r2SCAN gives an Al$_{Si}$-Mg$_{Si}$ pair in alpha-quartz silicon dioxide (P3$_2$21) (charge -1) (remark: such values missed their lab check) an initial-state chemical shift of the oxygen 1s binding energy for one atom 1.1 Å from the centre of the defect, referenced to the perfect lattice of 0.84 eV, an initial-state chemical shift of the oxygen 1s binding energy for one atom 2.1 Å from the centre of the defect, referenced to the perfect lattice of 1.35 eV, an initial-state chemical shift of the oxygen 1s binding energy for one atom 2.2 Å from the centre of the defect, referenced to the perfect lattice of -1.47 eV, an initial-state O 1s ΔBE referenced to the defect-free host (1 atom, distance to defect center 2.4 Å, algebraic minimum over 2 nonequivalent sites at that distance) of -2.78 eV, an initial-state ΔE$_B$(O 1s) w.r.t. perfect crystal (one atom at r = 2.4 Å from defect center, higher-valued of 2 site types at this r) of -1.79 eV and an initial-state chemical shift of the oxygen 1s binding energy for one atom 3.0 Å from the centre of the defect, referenced to the perfect lattice of -1.74 eV.
r2SCAN gives a Zn$_{Al}$-H$_{i}$ pair in alpha-aluminium oxide (R-3c) (charge 0) (remark: such values missed their lab check) an initial-state chemical shift of the oxygen 1s binding energy for one atom 1.5 Å from the centre of the defect, referenced to the perfect lattice of 1.71 eV, an initial-state chemical shift of the oxygen 1s binding energy for one atom 1.6 Å from the centre of the defect, referenced to the perfect lattice of 0.18 eV, an initial-state chemical shift of the oxygen 1s binding energy for one atom 2.1 Å from the centre of the defect, referenced to the perfect lattice of -0.07 eV, an initial-state chemical shift of the oxygen 1s binding energy for one atom 2.2 Å from the centre of the defect, referenced to the perfect lattice of -0.42 eV, an initial-state chemical shift of the oxygen 1s binding energy for one atom 2.5 Å from the centre of the defect, referenced to the perfect lattice of -0.33 eV and an initial-state chemical shift of the oxygen 1s binding energy for one atom 2.6 Å from the centre of the defect, referenced to the perfect lattice of 0.09 eV.